Computed values

| Compound | Case | Theory | Result |
|---|---|---|---|
| [Fe(C3H4N2)(OH)(H2O)4]⁺(aq) | octahedral, quintet, ligand bound by 1 ring N, protonated at ring N; ligand, in any protonation state: pyrazole | ωB97M-V/SMD//B3LYP-D4 with no outer waters | WBI(Fe–N_ring) 0.18; WBI of the Fe–O(hydroxide) bond 0.34; Fe–OH2 Wiberg bond index 0.13 |
| dication [Fe(C3H4N2)(OH)(H2O)4]²⁺ in water | octahedral, sextet, ligand bound by 1 ring N, protonated at ring N; ligand, in any protonation state: imidazole | ωB97M-V/SMD//B3LYP-D4 with no outer waters | WBI(Fe–N_ring) 0.30; WBI of the Fe–O(hydroxide) bond 0.70; lowest Fe–OH2 Wiberg bond index 0.16; max. WBI(Fe–OH2) 0.21 |
| triply charged cation [Fe(C5H5N)(H2O)5]³⁺ in water | octahedral, sextet, ligand bound by 1 ring N; ligand, in any protonation state: pyridine | ωB97M-V/SMD//B3LYP-D4 with no outer waters | WBI(Fe–N_ring) 0.32; lowest Fe–OH2 Wiberg bond index 0.23; max. WBI(Fe–OH2) 0.26 |